The (100) surface of WMnNi2 (I4/mmm) (7.1 Å film) was studied in r2SCAN, where its electronic density of states near the Fermi level (within about 0.2 eV) equals 0.643 states/eV per atom, its spin polarization near E_F equals -33.36 % and its maximum site-projected spin moment equals 4.023 μ_B.